| Crystal | Symmetry | Theory | Result |
|---|---|---|---|
| YCu4Zn | P-6m2, No. 187 | PBE | density 7.32 g/cm³; energy above competing phases 23 meV/atom; cohesive energy 3.45 eV/atom; states at Fermi level 0.60 per eV per atom |
| CsZnCl3 | Amm2, No. 38 | r²SCAN+rVV10 | density 3.63 g/cm³; energy above competing phases 17 meV/atom; cohesive energy 3.12 eV/atom |
| Ra2SnO4 | I4/mmm, No. 139 | r2SCAN | density 8.63 g/cm³; energy above competing phases -39 meV/atom; cohesive energy 5.00 eV/atom |
| Ca3Ga4MoO12 | Ia-3, No. 206 | LDA | density 5.00 g/cm³ |
| Li3PdHF2 | R-3m, No. 166 | r2SCAN | density 4.29 g/cm³; energy above competing phases 50 meV/atom; cohesive energy 3.79 eV/atom; states at Fermi level 0.09 per eV per atom |
| K2OsNCl5 | Pnma, No. 62 | r²SCAN+rVV10 | density 3.57 g/cm³; energy above competing phases 80 meV/atom; cohesive energy 3.71 eV/atom |
| Li2BaP2 | I4/mmm, No. 139 | r²SCAN+rVV10 | density 3.59 g/cm³; energy above competing phases -30 meV/atom; cohesive energy 3.52 eV/atom |
| Na2PtH3 | Immm | PBEsol | density 5.37 g/cm³; states at Fermi level 0.10 per eV per atom |